| crystal | space group | system | method | remark | theoretical VBM–CBM gap [eV] |
|---|---|---|---|---|---|
| (11-20) hexagonal Ti2VC surface | P6_3/mmc, #194 | 5.9 Å thick film | AM05 | - | 0.00 |
| (11-20) hexagonal Sc2ZrO surface | P6_3/mmc, #194 | 4.7 Å thick film | HSE06 | - | 0.00 |
| (010) monoclinic Ca3Pt4Si2 surface | C2/m, #12 | 8.5 Å thick film | PBEsol | - | 0.00 |
| (110) tetragonal Y3AgZn2 surface | P4/mmm, #123 | 10.0 Å thick film | HISS | - | 0.00 |
| tetragonal Sr2Cu2CoO2S2 | I4/mmm, #139 | - | HSE06 | doubtful | 0.60 |
| (110) orthorhombic Y2CuO4 surface | Cmce, #64 | 4.9 Å thick film | PBEsol+DMFT | - | 2.13 |
| V3MoRu12 | Imm2 | - | HSE06 | - | 0.00 |
| RbNaTlBi | - | (11-20) film, about 11 Å thick (on the ordered crystal's own axes), with In for the outermost Na | HSE06 | - | 0.68 |
| ullmannite-type IrBiSe | - | - | PBEsol | - | 0.56 |
| (110) cubic Mn2ZnGa surface | Fm-3m, #225 | 6.2 Å thick film | r2SCAN+rVV10 | - | 0.00 |
| monoclinic CoI3 | C2/m, #12 | sheet, 2L | HSE06 | - | 1.78 |
| (100) tetragonal MgLaSn surface | P4/nmm, #129 | 9.2 Å thick film | HISS | - | 0.00 |
| triclinic Ba6FeCoC8 | P-1, #2 | - | r2SCAN | - | 0.00 |
| (10-10) trigonal LaScPd2Ga2 surface | P-3m1, #164 | 3.8 Å thick film | HSE06 | - | 0.00 |
| monoclinic SiSTe | P2_1/c, #14 | - | MN12-SX | - | 2.72 |
| (101) tetragonal PdNi2Al3 surface | P4/mmm, #123 | 13.8 Å thick film | HISS | - | 0.00 |
| monoclinic PtTeSe4 | C2/m, #12 | sheet, 1L | rVV10 | - | 0.62 |
| AuAlS2 | P2/c | (010) surface, 10.6 Å film | PBEsol | - | 1.22 |
| tetragonal HfZrPt2Pd4 | P4/mmm, #123 | - | LDA | - | 0.00 |
| (100) tetragonal Ta2AlO6 surface | P4_2/mnm, #136 | 9.3 Å thick film | HSE06 | - | 1.76 |
| tetragonal Ta5WRu4 | P4/mmm, #123 | - | HSE06 | - | 0.00 |
| (100) tetragonal BeCd2SeTe2 surface | I-4m2, #119 | 4.2 Å thick film | PBEsol | - | 1.71 |
| (100) orthorhombic Pt3Si surface | Pnma, #62 | 11.0 Å thick film | r2SCAN+rVV10 | - | 0.00 |
| YNbAsO | P4/nmm | (100) surface, 3.9 Å film | HISS | - | 0.00 |
| (11-20) rhombohedral Na2TiTeO6 surface | R-3, #148 | 8.1 Å thick film | HSE06 | - | 3.62 |
| triclinic MnAsSe4 | P-1, #2 | - | HSE06 | - | 0.00 |
| (100) tetragonal SrMgZnGa2 surface | I-4m2, #119 | 4.4 Å thick film | HSE06 | - | 0.00 |
| (101) tetragonal FeCo3Ga2 surface | P4/mmm, #123 | 5.4 Å thick film | HISS | - | 0.00 |
| (100) tetragonal PbB2Se4 surface | I422, #97 | 14.8 Å thick film | HSE06 | - | 2.32 |
| (100) tetragonal Pd2CuAl surface | I4/mmm, #139 | 12.0 Å thick film | HSE06 | - | 0.00 |
| TiPt7 | I4/mmm | (100) surface, 3.9 Å film | PBEsol+DMFT | - | 0.00 |
| Sc4AgCu2Ga | R-3m | (10-10) surface, 6.7 Å film | HSE06 | - | 0.00 |